Simulation summary

At the r2SCAN level, the (10-10) face of Ti-Co-Al compound TiCoAl [P-62m, hexagonal] (film thickness 13.9 Å) (remark: doubtful: the cells may differ in a second way, such as a distortion that only some of them made, so their differences needn't come from the stated change) shows a work function of 4.54 eV.